{"formula": "reaction Ru(CH2CHCHCH2)(PhEt)* → Ru(CH2CHCHCH)(PhEt)* + H* on Ru(0001) precovered with 5.0 O per nm²", "case": "1.59 nm² cell, PhEt: ethylbenzene", "xc": "harmonic transition-state theory on rev-vdW-DF2", "remark": "this method missed its lab check on clean surfaces' barriers; may be too fast, as any rise to the separated fragments isn't counted", "log10 of the reactive sticking probability at 300 °C, assuming no blocking by the layer": 0.0}
{"formula": "amorphous oxide of In and Ga in the atomic ratio 1:5", "case": "O atom (bonded to 3 Ga; to 1 In and 3 Ga without the defect; 2.37 Å from the defect) at an O vacancy (charge +2; the missing O was bonded to 1 In and 2 Ga; nearest metals Ga at 1.7 Å, Ga at 2.3 Å, In at 2.5 Å, Ga at 3.0 Å and Ga at 3.2 Å)", "xc": "r2SCAN", "remark": "not checked against measurements; a learned potential made the glass; without the cell's charged background, about 0.2 eV higher per unit of positive charge; with the core hole its sign may differ", "initial-state O 1s core-level binding energy shift relative to the O average in the defect-free film [eV]": 0.54, "defect-induced initial-state shift in the O 1s binding energy of the same atom [eV]": 0.20}
{"formula": "amorphous In2O3", "case": "O atom (bonded to 3 In; to 4 In without the defect; 2.53 Å from the defect) at an O vacancy with one H 2.6 Å away (charge -1; as H on metal; the missing O was bonded to 4 In; the metals nearest to the vacant site are In at 1.8 Å, In at 2.1 Å, In at 2.3 Å, In at 3.0 Å and In at 3.9 Å)", "xc": "HSE06 on r²SCAN geometries", "remark": "such values missed their lab check; a learned potential made the glass; it may ionize in a larger cell; metals trap two of the electrons, and in HSE06 such forms are almost never as stable as charge +1", "¹⁷O NMR quadrupolar coupling parameter C_Q [MHz]": -5.03}
{"formula": "GaF3(01-12) with an extra GaF3 formula unit", "case": "reaction Ga* + 3 F* + 2 Si(CH3)3(OCH3)(g) → GaF(OCH3)2(g) + 2 SiF(CH3)3(g) at the added Ga atom (originally bonded to 6 F), lateral cell area of 2.01 nm²", "xc": "rev-vdW-DF2//r²SCAN+rVV10", "remark": "r2SCAN+rVV10 missed its lab check on which materials etch", "overall reaction energy per atom removed [eV]": 1.57}
{"formula": "polar Pca2_1 Hf0.5Zr0.5O2(001) slab between two RuAl(110) electrodes held at the same potential", "case": "tFE = 10 cation layers, ordered alloy, RuAl (CsCl type) strained to match the FE, single domain, abrupt electrode/FE interfaces, P = 0 for cubic fluorite", "xc": "PBEsol with a finer k-mesh on r²SCAN+rVV10 geometries", "remark": "the same calculation in r2SCAN+rVV10 missed its lab check; includes any change in the interface's bonding", "n-type SBH difference between polarization states (away from minus toward the electrode) [eV]": -0.04}
{"formula": "glassy Ga2O3", "case": "Ga atom (neighbours O at 1.95, 2.01, 2.01, 2.02 and 2.34 Å; H at 1.54 Å; nearest metal Ga at 2.94 Å; 1.54 Å from the defect) at an O vacancy holding one H (charge -1; as H on metal; the missing O was bonded to 3 Ga; nearest metals Ga at 1.7 Å, Ga at 1.7 Å, Ga at 2.0 Å, Ga at 3.3 Å and Ga at 3.3 Å)", "xc": "r2SCAN", "remark": "such values missed their lab check; a learned potential made the glass; metals trap two of the electrons", "⁷¹Ga C_Q [MHz]": -29.5, "ηQ": 0.46}
{"formula": "a-InGaZnO4 obtained at a quenching rate of 270 K ps⁻¹", "case": "O atom (of those within 4 Å) whose 1s level changes most at an O vacancy (charge 0)", "xc": "r²SCAN with a full core hole", "remark": "such values missed their lab check; a learned potential made the glass; some sites may ionize in a larger cell; some sites aren't minima in HSE06; some sites include a lasting rearrangement of the glass", "standard deviation (1σ) of the O K-edge absorption centroid shift over 32 sites [eV]": 0.20, "change in centroid energy of an atom's O K-edge absorption on introducing the defect, averaged over the 3 sites with a first coordination shell of 2 Ga and 1 Zn [eV]": 0.15, "shift of the O K-edge absorption centroid relative to the same atom without the defect, mean over the 3 sites bonded to 2 In, 1 Ga and 1 Zn [eV]": 0.02, "change in centroid energy of an atom's O K-edge absorption on introducing the defect, averaged over the 3 sites with a first coordination shell of 2 In and 2 Zn [eV]": -0.01, "shift of the O K-edge absorption centroid relative to the same atom without the defect, mean over the 4 sites bonded to 3 In [eV]": -0.04, "shift of the O K-edge absorption centroid relative to the same atom without the defect, mean over the 3 sites bonded to 1 In, 1 Ga and 1 Zn [eV]": -0.08}
{"formula": "β-Si3N4(0001) with NH2 and NH coverages of 6.0 and 6.0 nm⁻²", "case": "gain peak (mostly the scissor of NH2 bonded to Si; the lower in wavenumber of 2 such) in the infrared difference spectrum (after less before, reacting groups only, field normal to the surface, 20 cm-1 line width) of the step N-H* + HfBr4 → N-HfBr3* + HBr, lateral cell size 1.5 nm²", "xc": "r²SCAN+rVV10", "remark": "not checked against measurements; the product may have lower forms", "height-matched single-line IR intensity gained per simulation cell [km/mol]": 36}